Calculated properties

According to DFT-HSE06, a Si dangling bond (backed by three Si, a centre of the Pb family) near the interface of SiO2 on Si(001) (model 2) (1.2 Å into the Si from interface 2, total charge 0, reaction: Si• + H2 → Si-H + H) (remark: one path at one site in one model; the released atom ends up bonded, not free; this method missed its lab check) has an energy of the initial state relative to the neutral dangling bond alone and H2 in the gas of 0.36 eV, an energy of the transition state relative to the neutral dangling bond alone and H2 in the gas of 0.83 eV, an energy of the final state relative to the neutral dangling bond alone and H2 in the gas of 0.23 eV and a reaction energy from separated reactants to separated products of 1.13 eV.

At the rev-vdW-DF2 level, the formation of surface-bound cyclopentadienyl and SiI from adsorbed cyclo[CH(SiI)CHCHCHCH] on the Ni termination of δ-Ni$_2$Si(100) (lattice constants b < a < c) (remark: this method missed its lab check) shows an activation barrier from the adsorbed reactant of 0.58 eV.

According to DFT-PBEsol, the Σ3 (111)[1-10] symmetric tilt grain boundary in fluorite CoSi2 (remark: not checked against measurements; may include another fault beside the boundary; a lower structure may exist) has a grain boundary energy of 0.805 J/m².

According to r2SCAN+rVV10, polar orthorhombic Hf$_{0.5}$Zr$_{0.5}$O$_2$ (space group 29) with cation-site Mg at 3.12% and compensating O vacancies on 1.56% of the O sublattice ((111) film with ε$_{xx}$ = ε$_{yy}$ = -1% in the film plane, one quasirandom Zr$_{16}$Hf$_{15}$MgO$_{63}$ supercell, monodomain, index 1 for the long axis, index 3 for the polarization direction relative to fluorite) (remark: not checked against measurements) has an elastic constant C44 of 88 GPa, an elastic constant C55 of 90 GPa and an elastic constant C66 of 126 GPa.

According to HSE06 on r2SCAN geometries, an O atom (bonded to 1 In, 1 Ga and 2 Zn at 1.84 to 2.28 Å) in amorphous In-Ga-Zn oxide (In:Ga:Zn = 1:1:4) (defect-free, quenched sample 2) (remark: such values missed their lab check; a learned potential made the glass) has a quadrupole coupling C_Q of ¹⁷O of 3.08 MHz.

According to harmonic transition-state theory on RPBE//rev-vdW-DF2, the dissociation of adsorbed CH$_3$C(CH$_2$)(CH$_3$)N into adsorbed CH$_3$C(CH$_3$)N and CH$_2$ on the Si-terminated TaSi$_2$(10$\bar{1}$2) surface (remark: the barrier may be far too high, as the path may not begin at the reactant's lowest pose) has a log10 of the forward rate constant in s⁻¹ (200 °C) of 1.3, a log10 of the forward rate constant in s⁻¹ (300 °C) of 3.5 and a log10 of the forward rate constant in s⁻¹ (400 °C) of 5.0.

At the RPBE + defect scattering theory level, off-center substitutional H at the Ir site in AlIr in #221 (remark: not checked against measurements; spin-orbit coupling would change it) shows a residual resistivity in the dilute limit of 7.64 μΩ cm per at.%.

According to DD-RSH-CAM, In on Mo's site in 2H-MoTe2 in P63/mmc (remark: this charge state isn't settled) has a distance from the In atom to its nearest neighbour, Te (charge -2) of 2.86 Å and a displacement of the In atom from the lattice site (charge -2) of 0.12 Å.

At the r2SCAN on r2SCAN+rVV10 geometries level, the reaction Si-O + HF → Si-F + H-O of one molecule with one Si-O bond in amorphous SiOCN with 11% H (modelled as Si40O40N18C10H14) (at one 1.66 Å bond picked as typical, with the attacked Si bonded to 2 O, 1 N and 1 C, and the leaving O to 2 Si at an angle of 120° to the bond) (remark: barely checked against measurements; the glass is a bond-switching model; probably about 0.2 eV too low, to judge by coupled cluster on molecules; the attacked bond doesn't fully break) shows a transition-state energy (relative to the free gas and the empty glass) of 1.37 eV and an activation barrier (from the molecule's lowest state beside the bond) of 1.75 eV.

At the r2SCAN-D4/SMD//B3LYP-D4 level, the aqueous oxidation of the Si-H bond of SiHF2-H by HO2⁻ (3 further explicit waters, etchant at 1 mol/L, multistep oxidation) (remark: this method missed its lab check; in ωB97M-V/SMD it lies below a neighboring minimum, so is no barrier from that side) shows a Gibbs energy of the second transition state relative to the separated reactants (2 H transfers, 25 °C) of -9.2 kJ/mol.

At the ωB97M-V/SMD//B3LYP-D4 with no outer waters level, the [Sr(NH$_3$)(H$_2$O)$_8$]2+ cation in aqueous media (tricapped trigonal prismatic, singlet) shows an intrinsic atomic orbital charge on Sr of 1.77 e, an intrinsic atomic orbital charge on the ammonia ligand of 0.03 e, a mean intrinsic atomic orbital charge per water ligand of 0.02 e and an intrinsic atomic orbital charge on the most positive H of 0.421 e.

At the r2SCAN+rVV10 + SOC level, free-standing monolayer WSe2 (2H) under 4% biaxial tension (remark: such values missed their lab check) shows a valence band maximum relative to the vacuum level of -5.26 eV.

At the RPBE//r2SCAN+rVV10 level, a MoS$_2$ nanosheet one layer thick, carrying 0.7 O adatoms per square nanometre (simulation cell with a 1.40 nm² cross-section parallel to the surface) shows a shift of the vacuum level from the unmodified surface (against the potential deep in the slab) of 0.27 eV.

According to rev-vdW-DF2, the transition-state structure for O diffusing into Al$_3$Ta(110) (Al termination) (the most weakly bound atom of an adsorbed layer of 4.3 O atoms/nm² (3 per cell), with the others left on the surface, between its most stable site up to 2.15 Å deep and that 2.15 to 5 Å deep) has a vibrational frequency of O in the fixed host (lower of two modes across the path) of 329 cm⁻¹ and a vibrational frequency of O in the fixed host (higher of two modes across the path) of 713 cm⁻¹.

At the transition-state theory on PBE0-D3(BJ) on r2SCAN+rVV10 geometries level, one HF molecule in amorphous SiO2 of low density (remark: not checked against measurements; the glass is a bond-switching model; uncertain by an order of magnitude or more; a real film may be far more permeable; in some cells one of the path's saddles is unconfirmed, so the barrier may be too low, or a lower path may be missing) shows a log10 of the permeability in mol/(m s Pa) (dilute gas, 200 °C, median over 5 cells) of -12.7, a log10 of the permeability in mol/(m s Pa) (dilute gas, 400 °C, median over 5 cells) of -13.1 and a log10 of the permeability in mol/(m s Pa) (dilute gas, 900 °C, median over 5 cells) of -13.3.

At the ωB97M-V//r2SCAN+rVV10 level, the etch step *Hf + *OH + HF(g) → *Hf-F + H2O(g) (HF turning OH into H2O) on monoclinic HfO$_2$($\bar{1}$11) slab with a hydroxylated surface, OH densities 2.3 per nm² (terminal) and 2.3 per nm² (bridging) (simulation cell with a 1.31 nm² cross-section parallel to the surface) (remark: not checked against measurements; a barrierless path may exist; a higher saddle may lie on the way; a lower path may exist; the saddle covers only a later part of the step) shows an activation barrier (from the start of the path) of 0.05 eV and a transition-state energy (relative to the separated reactants) of -1.49 eV.

According to detailed balance with unit sticking on RPBE//rev-vdW-DF2, CH$_2$CHCCH adspecies on the Si-terminated (011) surface of PtSi (cell axes b < a < c) (remark: the same calculation in rev-vdW-DF2 missed its lab check on binding energies) has a log10 of the desorption rate constant in s⁻¹ (200 °C) of -3.1, a log10 of the desorption rate constant in s⁻¹ (300 °C) of 0.7 and a log10 of the desorption rate constant in s⁻¹ (400 °C) of 3.3.

According to ωB97X-D3(BJ), the transition state of the gas-phase abstraction Rh(C2H4)2(acac) + CH3 → Rh(CH3C(O)CHC(CH2)O)(C2H4)2 + CH4 (doublet path; acac: acetylacetonate) has a C-H distance (breaking bond) of 1.29 Å, a C-H Mayer bond order (breaking bond) of 0.56, a C-H distance (forming bond) of 1.40 Å and a C-H Mayer bond order (forming bond) of 0.49.

At the transition-state theory on rev-vdW-DF2//r2SCAN+rVV10 (no better than guessing on published processes) level, the initial uptake of tricarbonyl(trimethylenemethane)ruthenium after the inhibitor (dimethylamino)trimethylsilane (100 Pa; a full layer wherever it stays) on uncovered Ru(0001) compared with hydroxyl-covered monoclinic ZrO$_2$($\bar{1}$11), bridging OH density 4.5 nm⁻² (at 10 Pa precursor) (remark: this method missed its lab check on sticking probabilities; first steps on ideal surfaces, not a film's selectivity; this approach missed its lab check on selectivity; uptake on Ru(0001) is rough) shows a log10 of the uptake rate on Ru(0001) over that on ZrO2 (150 °C) of 32.6.

At the DFT-r2SCAN level, Te-substituted Pca2₁ HfO$_2$, 3.12% of cation sites (zero pressure, one Hf$_{31}$TeO$_{64}$ SQS) (remark: not checked against measurements) shows a lattice constant a of 5.259 Å, a lattice constant b of 5.039 Å and a lattice constant c of 5.065 Å.

According to optB88-vdW//rev-vdW-DF2, cyclo[C(C(CH$_2$)$_2$)CH(O)CHC(C)CHCH]_ad + O_ad → cyclo[C(C(CH)(CH$_2$))CH(O)CHC(C)CHCH]_ad + OH_ad on the (0001) surface of Ru (remark: the same calculation in rev-vdW-DF2 missed its lab check) has an activation barrier from the separately adsorbed reactants of 2.07 eV.

At the optB88-vdW//r2SCAN+rVV10 level, the reaction [C6H6N]* + MoCl5 → Cl* + [C6H6N]MoCl4 at a full inhibitor layer of aniline (bound by aniline + OH* → C6H6N* + H2O; 3.9 per nm²), less one molecule per cell, on a-Ta$_2$O$_5$ (4.7 OH/nm²) (cell footprint 1.27 nm²) (remark: not checked against measurements; one patch of a glass that a learned potential made; the separated products may be too high; the slab has a lower form) shows a reaction energy (from the separated reactants to the separated products) of -0.16 eV.

At the DFT-r2SCAN level, a Ga atom (bonded to 5 O; 3.23 Å from the defect) at an O vacancy holding one H (charge -1; as H on metal; the missing O was bonded to 2 In and 2 Zn; nearest metals Ga at 1.6 Å, In at 1.6 Å, Zn at 2.1 Å, Ga at 3.2 Å and Zn at 3.4 Å) in amorphous In-Ga-Zn oxide (In:Ga:Zn = 3:1:1) (remark: not checked against measurements; a learned potential made the glass; it may ionize in a larger cell; metals trap two of the electrons, and in HSE06 such forms are almost never as stable as charge +1; without the cell's charged background, about 0.2 eV higher per unit of positive charge; with the core hole its sign may differ) shows an initial-state Ga 1s binding-energy shift (relative to its element's mean in the defect-free film) of 0.26 eV and an initial-state Ga 1s binding-energy shift (relative to the same atom without the defect) of 0.02 eV.

At the rev-vdW-DF2//r2SCAN+rVV10 level, the reaction O-H* + butanal → O-(butanal·H)* on a-WO$_3$ surface (4.1 OH nm⁻²) representing the native oxide of tungsten (cell footprint 1.46 nm²) (remark: r2SCAN+rVV10 missed its lab check on barriers; one patch of a glass that a learned potential made) shows an activation barrier (from the adsorbed state) of 0.52 eV and a transition-state energy (relative to the separated reactants) of -0.48 eV.